Computed values

A W atom (bonded to 5 Se at 2.49 to 2.54 Å and 1 W at 3.09 Å; 2.5 Å from the defect's centre; 3.1 Å into the monolayer WSe2 from the interface) at a Se vacancy (charge -1; spin moment 1 μB; 1.6 Å into the monolayer WSe2 from the interface) in a stack of amorphous HfO2 on monolayer WSe2 was studied in HSE06 on HSE06+D3(BJ) geometries (remark: one small model of the interface), where its intrinsic-atomic-orbital (IAO) charge of W (ground state) equals 0.25 e.